compound, symmetry, system, functional, remark, result
Ag2 O6 Te1 Zn2, C2/m, -, r2SCAN, -, D_calc 6.18 g cm⁻³; ΔE vs. competing phases 30 meV per atom; atomisation energy per atom 3.60 eV/atom
Ba1 Ga2 Mg5, Immm, (110) surface plane, r2SCAN, -, surface energy per unit area 0.79 J m⁻²
Ge1 Ni2 O4, Fd3̄m, (100) surface plane, r2SCAN+U, with the H2O split, adsorption energy for H₂O bound to a cationic metal or metalloid centre -1.98 eV
Cd1 Hg1 Mg2 Se4, I4̄2m, (102) surface plane, r2SCAN, -, ionization potential 6.15 eV
CoIr5, Cmmm, -, r2SCAN, -, rigidity modulus 205 GPa; E 511 GPa
Hg1 Mg1 P4 Si2, I4̄, -, r2SCAN+rVV10, -, heat of formation -0.32 eV/atom
Ag2BeSiS4, I-4, start: r²SCAN, GW (G0W0@r2SCAN), -, calculated band gap 3.57 eV
Ni1 Pd1 Si2, P2₁/m, "(011) surface plane, no spin", r2SCAN, -, workfunction 4.76 eV
N2 Y1 Zr1, R3̄m, -, r2SCAN, -, heat of formation -1.97 eV/atom
Mg1 O10 V4, P2₁/m, -, r2SCAN, -, V/N 12.5 A^3/atom
Cs1 Cu1 Se4 Sm2, Cmcm, -, r2SCAN, -, incompressibility 47 GPa
As1 Ta1 Zr1, I4/mmm, -, r2SCAN, -, D_calc 10.44 g cm⁻³; atomisation energy per atom 6.37 eV/atom; electronic density of states at the Fermi level N(E_F) 0.448 per eV per atom
Ba8 C8 F16 O24 Pt1 Zn7, Pm, -, r2SCAN, -, net magnetization 0.00 μB per atom
Bi5 Hg2 In1, Cm, (001) surface plane, r2SCAN+rVV10, -, surface energy per unit area 0.47 J m⁻²
Ni1 P3 Si2, Imm2, -, r2SCAN, -, incompressibility 115 GPa
Ni2 P1 Zn1, Pnma, -, r2SCAN, -, rigidity modulus 63 GPa; E 167 GPa